## CO2 in Ima2, P atom occupying an O lattice site (site 2 of 3), with 6.25% phosphorus
HSE06@PBE results
calculated highest occupied to lowest unoccupied eigenvalue gap: 2.625 eV
net spin magnetization integrated over the cell: 1 μB
largest local spin magnetic moment μ_spin: 0.355 μB

## intermetallic ThAu in Cmcm, Zr atom occupying a Th lattice site, on 1 of 12 sublattice sites
DFT-r2SCAN results
a: 3.835 Å
length of lattice vector b: 11.67 Å
c: 4.575 Å
average distance from the dopant site to its 7 nearest neighbors: 2.967 Å
relative change in volume per atom: -1.833 %

## SnTiS2Te2 in P3m1, neutral native S interstitial, 24-atom host supercell
r2SCAN+D3(BJ) results
maximum host-atom displacement: 2.089 Å

## ordered Al0.5Ga0.5P in P-4m2
PET-MAD-S 1.6 (machine-learned potential) results
energy relative to the composition-weighted average of GaP and AlP in their F-43m forms: 1.283 meV/atom

## wurtzite AlP in P63mc, (11-20) facet, 9.7 Å slab
HSE06@PBE results
CBM depth below vacuum: 3.7 eV

## orthorhombic perovskite HfSrO3 in Pnma, Ta atom occupying a Hf lattice site, with 25% tantalum
DFT-PBEsol results
remark: doubtful
net spin magnetization integrated over the cell: 0.250 μB
largest local spin magnetic moment μ_spin: 0.066 μB

## strontium zirconium titanium oxide Sr2ZrTiO6 in I4/m, (100) facet, 5.6 Å slab
DFT-PBEsol results
γ_surf: 1.0 J/m2

## thallium indium selenide TlInSe2 in I4/mcm, (101) facet, 7.6 Å slab
DFT-PBEsol results
remark: doubtful: it includes the strain energy of another functional's geometry
γ_surf: 0.5 J/m2

## stishovite (SiO2) in P42/mnm, neutral H interstitial, 24-atom cell, O-rich
SevenNet-l3i5 (machine-learned potential) results
formation energy: 1.7 eV

## NbTaCN in Pmm2, (100) facet, 7.8 Å slab
DFT-r2SCAN results
calculated energy band gap: 0.0 eV

## HfTiVN3 in P3m1
PET-MAD-S 1.6 (machine-learned potential) results
stiffness matrix element C44: 178.2 GPa
VRH Poisson's ratio: 0.253

## Ge5Si7 in Cm, Ga atom occupying a Si lattice site (site 1 of 7), with 14.3% gallium
DFT-PBEsol results
a: 20.50 Å
length of lattice vector b: 3.905 Å
c: 6.815 Å
average distance from the dopant site to its 4 nearest neighbors: 2.445 Å
relative change in volume per atom: 1.242 %

## rutile VO2 in P42/mnm, Sb substituting for V, 1 in 8
DFT-PBE results
density of states within about 0.4 eV of the Fermi energy: 0.436 states/eV per atom
spin polarisation of the electronic states near the Fermi level: 88.39 %
net spin magnetization integrated over the cell: 7.954 μB
largest local spin magnetic moment μ_spin: 1.261 μB

## zirconium niobium molybdenum sulfide ZrNbMo2S8 in P3m1, Fe atom occupying a Mo lattice site (site 2 of 2), on 1 of 6 sublattice sites
PBE+D3(BJ) results
a: 3.284 Å
c: 23.75 Å
average distance from the dopant site to its 6 nearest neighbors: 2.332 Å
relative change in volume per atom: -0.614 %

## gallium sulfide GaS, neutral S vacancy in a sheet, 36-atom host supercell
HSE06@PBE results
remark: doubtful
CBM depth below vacuum: 4.6 eV

## Ag3Pt in Pm-3m
EAM (force field) results
ΔE_mix vs. Fm-3m Pt and Fm-3m Ag: 239.8 meV/atom